Simulation summary

compound & system & theory & remark & FWHM at 0 K of the luminescence from electron capture by a centre of charge +1 [eV] & emission bandwidth at 0 K for hole capture by a center of charge 0 [eV] \\
\hline
Si & tin-nitrogen pair (SnSi–NSi), net spin 0 μB at charge +1 and 1 μB at charge 0 & hybrid DFT (HSE06) & such values missed their lab check & 0.05 & 0.20 \\